{"formula": "zinc-blende Ge0.5Si0.5", "sg": "F-43m", "case": "point defect Nb_Si, ordered model, charge -1, 2 unpaired electrons, no free-carrier scattering, 1e20 defects/cm³", "xc": "PBEsol (partly with r²SCAN force constants) + T-matrix and Boltzmann transport", "remark": "the same calculation in r2SCAN missed its lab check on dopants that give free carriers; leaves out scattering by the defect's spin or reorientation; from a small supercell, whose images affect the defect strongly; the real, disordered material conducts heat much less well", "mean defect-induced phonon scattering rate at 0.5 THz [ns⁻¹]": 0.067, "mean defect-induced phonon scattering rate at 1 THz [ns⁻¹]": 1.4, "mean defect-induced phonon scattering rate at 1.5 THz [ns⁻¹]": 40, "mean defect-induced phonon scattering rate at 2 THz [ns⁻¹]": 120, "mean defect-induced phonon scattering rate at 3 THz [ns⁻¹]": 98, "mean defect-induced phonon scattering rate at 4 THz [ns⁻¹]": 85}